{"compound": "wurtzite AlN in which Mg replaces 4.17% of the cations and O replaces 4.17% of the anions", "system": "single-domain, fully relaxed Al46Mg2N46O2 supercell, one special quasi-random structure", "method": "GGA-PBEsol", "remark": "not checked against measurements", "elastic tensor component C11 [GPa]": 365, "elastic tensor component C12 [GPa]": 134, "elastic tensor component C13 [GPa]": 107, "elastic tensor component C33 [GPa]": 335, "elastic tensor component C44 [GPa]": 107}
{"compound": "dissociative electron capture by gaseous H3PO3 to give PO(OH)2 + H⁻", "system": "parent molecule: phosphonic acid", "method": "ωB97M-V//ωB97X-D3(BJ)", "remark": "not checked against measurements", "thermochemical threshold at 0 K [eV]": 3.17}
{"compound": "a-SiO2 (4.1 OH/nm²)", "system": "HfI4 adsorbed on a full inhibitor layer of (dimethylamino)trimethylsilane (bound by SiMe3(NMe2) + H* → SiC3H9* + C2H7N; 2.8 per nm²), less one molecule per cell,, 1.45 nm² surface unit cell", "method": "r2SCAN+rVV10", "remark": "one patch of a glass that a learned potential made; the slab has a lower form", "shortest adsorbate–surface Hf–O distance (Hf of the adsorbate, O of the surface) [angstrom]": 2.31, "precursor Hf height relative to the top of the undisturbed layer (highest heavy atom) [angstrom]": 0.0, "adsorbate net charge from Bader analysis [e]": 0.05}
{"compound": "pristine Mo(110)", "system": "tricarbonyl(cycloheptatriene)molybdenum adsorbed on a full inhibitor layer of butylphosphonic acid (bound by BuPO3H2 → PC4H10O3* + ½ H2; 5.9 per nm²), less one molecule per cell,, 10 Pa gas pressure, 1.54 nm² cell", "method": "transition-state theory on rev-vdW-DF2//r2SCAN+rVV10", "remark": "not checked against measurements; the reference layer relaxed to a lower form; with estimated vibrations", "lg θ_eq for molecular adsorption at 250 °C, with no reactions considered": -10.0}
{"compound": "initially bare Si(100), with buckled dimers (p(2×2)), after adsorbing 5.1 Cl per nm²", "system": "reaction HCl(g) → Cl(surface) + 1/2 H2(g), 1.18 nm² cell", "method": "r2SCAN+rVV10", "remark": "this method missed its lab check on metals", "mean ΔE_rxn from zero up to this coverage [eV]": -1.88}
{"compound": "rutile GeO2", "space_group": "P42/mnm", "system": "F on O's site next to N on O's site, charge 0, atom: N with 3 Ge at 1.81 to 1.85 Å, part of the defect", "method": "HSE06 ΔSCF on r2SCAN geometries", "remark": "such values missed their lab check", "N 1s binding energy minus that of nitrogen substituting for oxygen in charge state -1 [eV]": 0.79}
{"compound": "pristine (100) surface of TiN", "system": "reaction SiMe2Cl2 → SiMe2Cl* + Cl* (SiMe2Cl2 = dichlorodimethylsilane), 10 Pa gas pressure, 1.16 nm² cell", "method": "transition-state theory on r2SCAN+rVV10", "remark": "this method missed its lab check on sticking probabilities; a lower path may exist; the product can fall back, so it assumes a further step that takes 1 s", "base-10 logarithm of the per-site net rate in s⁻¹ at 150 °C, assuming no competing reactions": 2.0, "base-10 logarithm of the per-site net rate in s⁻¹ at 250 °C, assuming no competing reactions": 1.6, "base-10 logarithm of the per-site net rate in s⁻¹ at 350 °C, assuming no competing reactions": 0.0, "base-10 logarithm of the per-site net rate in s⁻¹ at 450 °C, assuming no competing reactions": -1.8}
{"compound": "dissociation of adsorbed SiH2F2 into adsorbed SiHF2 and an adsorbed H atom on Ni-terminated δ-Ni2Si(100) (axes b < a < c)", "method": "RPBE//rev-vdW-DF2", "remark": "it probably has a faster way to split", "forward barrier E_a,fwd, referenced to the adsorbed reactant [eV]": 0.03, "transition-state energy relative to the gas-phase reactant [eV]": -1.12}
{"compound": "Sn-doped monoclinic HfO2 (P21/c) with 6.25% of cation sites substituted", "system": "zero pressure, one Hf30Sn2O64 SQS", "method": "GGA-PBEsol", "ε_r^S (static, mean)": 18.1, "ε_min^S (static, smallest principal value)": 14.9, "middle principal static relative permittivity at fixed strain": 18.7, "largest principal static dielectric constant at fixed strain": 20.7}
{"compound": "CH3CC + O → CH2CC + OH reaction with all species adsorbed on Ni(111)", "method": "RPBE//rev-vdW-DF2", "remark": "not checked against measurements", "surface reaction energy ΔE, each adsorbate in its own cell [eV]": 0.56}
{"compound": "HfSiO4 (amorphous)", "system": "reaction Hf-O + H2 → Hf-H + H-O of one molecule with one Hf-O bond, at one 2.07 Å bond picked as typical, with the attacked Hf bonded to 6 O, and the leaving O to 1 Si and 2 Hf at angles of 100° and 141° to the bond, in the product", "method": "r2SCAN+rVV10", "remark": "a learned potential made the glass; other bonds change too; the attacked bond doesn't fully break", "Hf···O separation of the attacked centre and the leaving atom [angstrom]": 2.20, "r(Hf_attacked–H_mol) for the molecule's attacking atom [angstrom]": 1.98, "interatomic distance between the reacting molecule's attacking H and the migrating H [angstrom]": 3.24, "O···H distance (leaving atom to transferred atom) [angstrom]": 0.98}
{"compound": "Sc at the hcp Ru Σ7 (21-30)[0001] symmetric tilt GB", "system": "1 solute atom per 0.61 nm²", "method": "RPBE", "remark": "only its sign in r2SCAN was checked against measurements; the host has moments that may be an artifact", "Rice-Wang ΔW_sep per solute, no solute migration to a better surface site after cleavage (< 0 embrittling) [eV]": 0.14}